Computed values

Pt2GeSi (No. 31), (010) in-plane biaxial strain of +1.5% by PET-MAD-S 1.6 (machine-learned potential) -> volume 16.0 Å³/atom
TiPdSi2 (P21/m), +1.2% biaxial strain in the (100) plane by PBEsol -> lattice constant a 4.800 Å, lattice constant b 3.564 Å, lattice constant c 6.943 Å, density 5.891 g/cm³, mean distance to the nearest neighbour 2.422 Å, shortest distance from Pd to its first shell of neighbours 2.412 Å
Mg2CdZnS4 (Pm), on the lattice of Mg2CdZnSe4 by r²SCAN -> calculated smallest direct gap 2.299 eV
ScTeCl, sheet, +3.6% uniaxial strain in its plane, at right angles to a shortest lattice vector by PBEsol -> lowest optical phonon at the zone centre (negative if imaginary) 26.80 cm⁻¹
Al2AsSb (No. 160) by PBE -> lattice constant a 4.231 Å, lattice constant c 20.76 Å, density 3.879 g/cm³, mean distance to the nearest neighbour 2.542 Å, shortest distance from Sb to its first shell of neighbours 2.637 Å, longest distance from Sb to its first shell of neighbours 2.689 Å
SiGe3O8 (No. 5) by LDA (remark: doubtful: it includes the strain energy of another functional's geometry) -> formation energy -2.14 eV/atom
PdPtGeSi (Pm), at 5 GPa by PBE -> volume 15.5 Å³/atom
ZrSiCSn, sheet, at the lattice parameters of PbSiCSn by RPBE -> density of states within about 0.2 eV of the Fermi level 1.188 states/eV per atom
RuIr (No. 221) by r2SCAN+rVV10 (remark: doubtful: the cell is unstable against strain in DFT) -> elastic constant C11 127.5 GPa, elastic constant C12 350.4 GPa, elastic constant C44 177.3 GPa
As, sheet by PBEsol+D3(BJ) -> mean in-plane Young's modulus of the sheet 41.73 N/m
AuInSeTe (No. 156) by SevenNet-l3i5 (machine-learned potential) (remark: without LO-TO splitting) -> highest zone-center phonon frequency 180 cm-1
trigonal tellurium, (0001)-plane biaxial strain: +1%, cell clamped out of plane by r²SCAN -> mean electron effective mass 0.11 m_e; vs measured: unstrained Te (P3121): electron mass 0.08 m_e